We ran r2SCAN on ErScS3 (Pnma) and found that its formation energy is -2.29 eV per atom.
We ran r2SCAN on the (010) surface of Ba3NiO4 (Cmcm) (remark: on (010), next to Ba and O) and found that its energy of H2's fragments side by side in r2SCAN is -0.05 eV.
When Cs2MnSe2 (Ibam) is calculated with a learned potential, on slabs that it relaxed and DFT didn't, the mean surface energy of the equilibrium shape, from slabs that a learned potential relaxed and DFT didn't is 0.14 J/m², the share of the equilibrium shape on its main form of face, from slabs that a learned potential relaxed and DFT didn't is 48 %, the flatness of the equilibrium shape, from slabs that a learned potential relaxed and DFT didn't is 1.13, the elongation of the equilibrium shape, from slabs that a learned potential relaxed and DFT didn't is 3.76 and the sphericity of the equilibrium shape, from slabs that a learned potential relaxed and DFT didn't is 0.74.
We ran r2SCAN+rVV10 on InSbSe3 (R-3) and found that its shear modulus is 16 GPa and its Young's modulus is 45 GPa.
We ran r2SCAN on the (111) surface of IrGa2 (Fm-3m) and found that its work function is 4.45 eV.
We ran r2SCAN on La2CuAlO6 (Pmna) and found that its net magnetic moment is 0.00 μB per atom.
When the (010) facet of Rb4Ir4Pt4Ge3SiAs4 (C2) is calculated with RPBE (remark: on the second side of (010), C next to Rb, H to Rb and Si), the barrier to splitting gaseous CH4 in RPBE is 1.62 eV, the transition-state energy for splitting CH4 in RPBE is 1.62 eV and the energy of CH4's fragments side by side in RPBE is 1.53 eV.
We ran r2SCAN+U on NiFeAs4O8 (P-4b2) and found that its volume is 14.2 Å³ per atom.
When BaCu2O4 (Cmmm) is calculated with r2SCAN, the net magnetic moment is 0.00 μB per atom.
We ran r2SCAN on V2RuPd (P4/nmm) and found that its volume is 13.9 Å³ per atom.
When Na3B4C32 (P2/m) is calculated with r2SCAN, the bulk modulus is 108 GPa.
When B18C5N17 (I-4) is calculated with r2SCAN, the net magnetic moment is 0.00 μB per atom.